Crystal, System, Method, Remark, Initial-state oxygen 1s core-electron binding energy minus its mean value in the film without defects [eV], Initial-state O 1s core-level shift (CLS) from the same atom's binding energy in the pristine structure [eV]
InGaZnO4 in the amorphous state, "O atom (bonded to 2 Ga and 1 Zn; 3.67 Å from the defect) at interstitial H (charge -1; as H on metal; nearest metals Zn at 1.7 Å, Ga at 1.8 Å, Zn at 2.7 Å, Ga at 2.9 Å and Zn at 3.0 Å)", r2SCAN meta-GGA, "not checked against measurements; a learned potential made the glass; usually not the lowest form at this charge; without the cell's charged background, about 0.2 eV higher per unit of positive charge; with the core hole its sign may differ", -0.32, -0.31
amorphous In-Zn oxide (In:Zn = 1:1), "O atom (bonded to 2 In and 2 Zn; 2.84 Å from the defect) at an O vacancy holding two H (charge +2; as one H on metal and a hydroxyl; the missing O was bonded to 2 In and 1 Zn; nearest metals Zn at 1.9 Å, In at 2.0 Å, In at 2.3 Å, In at 3.2 Å and In at 3.4 Å)", r2SCAN meta-GGA, "not checked against measurements; a learned potential made the glass; without the cell's charged background, about 0.2 eV higher per unit of positive charge; with the core hole its sign may differ", 0.10, 0.25
amorphous indium gallium zinc oxide with an atomic ratio of In:Ga:Zn = 2:1:1, "O atom (bonded to 1 In and 3 Ga; 2.83 Å from the defect) at an O vacancy (charge +2; the missing O was bonded to 2 Ga and 1 Zn; nearest metals Zn at 2.0 Å, Ga at 2.2 Å, Ga at 2.3 Å, Ga at 2.5 Å and Ga at 3.3 Å)", r2SCAN meta-GGA, "not checked against measurements; a learned potential made the glass; without the cell's charged background, about 0.2 eV higher per unit of positive charge; with the core hole its sign may differ", 0.41, 0.38
amorphous indium gallium zinc oxide with an atomic ratio of In:Ga:Zn = 1:3:2, "O atom (bonded to 2 Ga and 1 Zn; 3.00 Å from the defect) at interstitial H (charge -1; as H on metal; nearest metals In at 1.8 Å, Ga at 2.7 Å, Ga at 2.7 Å, Zn at 2.8 Å and Zn at 2.9 Å)", r2SCAN meta-GGA, "not checked against measurements; a learned potential made the glass; usually not the lowest form at this charge; without the cell's charged background, about 0.2 eV higher per unit of positive charge; with the core hole its sign may differ", -0.18, -0.02
amorphous indium gallium zinc oxide with an atomic ratio of In:Ga:Zn = 1:1:4, "O atom (bonded to 2 Ga and 1 Zn; 2.77 Å from the defect) at an O vacancy holding two H (charge +2; as one H on metal and a hydroxyl; the missing O was bonded to 1 Ga and 2 Zn; nearest metals Ga at 1.8 Å, Zn at 1.9 Å, Zn at 2.9 Å, Ga at 3.3 Å and Zn at 3.4 Å)", r2SCAN meta-GGA, "not checked against measurements; a learned potential made the glass; without the cell's charged background, about 0.2 eV higher per unit of positive charge; with the core hole its sign may differ", 0.21, 0.07
amorphous indium gallium zinc oxide with an atomic ratio of In:Ga:Zn = 1:3:6, "O atom (bonded to 2 Ga and 1 Zn; 3.30 Å from the defect) at interstitial H (charge +1; as a hydroxyl; nearest metals Ga at 2.4 Å, Zn at 2.4 Å, Zn at 2.6 Å, Ga at 3.2 Å and Zn at 3.4 Å)", r2SCAN meta-GGA, "not checked against measurements; a learned potential made the glass; without the cell's charged background, about 0.2 eV higher per unit of positive charge; with the core hole its sign may differ", 0.04, 0.05
amorphous indium gallium zinc oxide with an atomic ratio of In:Ga:Zn = 2:2:1, "O atom (bonded to 2 In and 1 Ga; 2.80 Å from the defect) at interstitial H (charge -1; as H on metal; nearest metals In at 1.8 Å, Ga at 2.7 Å, In at 2.9 Å, Ga at 3.3 Å and Ga at 3.7 Å)", r2SCAN meta-GGA, "not checked against measurements; a learned potential made the glass; usually not the lowest form at this charge; includes a lasting rearrangement of the glass; without the cell's charged background, about 0.2 eV higher per unit of positive charge; with the core hole its sign may differ", -0.42, -0.14